{"compound": "BaLaPd2Ga2", "space_group": "P-3m1, no. 164", "system": "Au dopant on a Pd site (AuPd), substituted fraction x = 1/8", "method": "r2SCAN", "density of states within about 0.4 eV of the Fermi level [states/eV per atom]": 0.788}
{"compound": "Sr2Pt2Al3 (100)", "space_group": "C2/m, no. 12", "system": "slab thickness = 14.6 Å", "method": "PET-OMat-S (machine-learned potential)", "surface energy [J/m²]": 0.88}